Calculated properties

HSE06 gives a complex of substitutional Zr on the Al site and substitutional Zr on the Al site in aluminum nitride (AlN) (charge +1, spin 1/2, about Cs symmetry, nucleus: N with 2 Al at 1.85 to 1.87 Å and 2 Zr at 2.06 to 2.07 Å, 2.06 Å from the atom with the most spin) a principal component of A(¹⁴N) with the smallest absolute value of -3.64 MHz, a principal component of A(¹⁴N) with the second-largest magnitude of 3.71 MHz, a largest-magnitude principal value of the ¹⁴N hyperfine tensor of -4.26 MHz and a core contribution to A_iso(¹⁴N) of -1.02 MHz.